DFT results

Compound  Symmetry  Case  Theory  Remark  Density of states within about 0.4 eV of the Fermi level [states/eV per atom]
MgGa3  Pm-3m  neutral Ga interstitial, 32-atom cell  HSE06 hybrid DFT  doubtful  0.304